According to DFT-PBEsol, Ca2TiSnPN3 (Pm) (under biaxial strain of +2.4% in the (001) plane) has an E(ε) − E(0) of 9.464 meV/atom and an average in-plane stress (tensile positive) of 4.249 GPa.